Computed values

| compound | space group | case | theory | remark | result |
|---|---|---|---|---|---|
| Cs1 H2 I1 | #59 | - | MS2 | - | volume 31.8 Å³/atom |
| Co3 Si1 | #221 | (111) plane strained biaxially by +1.5%, remaining dimensions unchanged | HISS | without LO-TO splitting | highest zone-center phonon frequency 307 cm-1 |
| Cu1 S1 Se2 Sn1 Y1 | #9 | biaxially strained by -1.2% in the (100) plane | DFT-r2SCAN | - | longest distance from Cu to its first shell of neighbours 2.648 Å; strain normal to the (100) plane 0.667 % |
| Sn2Pt2S6TeSe | Cm | - | rVV10 | - | mean electron effective mass 0.73 m_e |